compound & symmetry & functional & calculated lowest direct band-gap energy E$_{dir}$ [eV] & harmonic mean of the directional hole effective masses [m_e] \\
\hline
orthorhombic TaCuAuAgTe$_{4}$ & P222 & HSE06 & 2.138 & 0.457 \\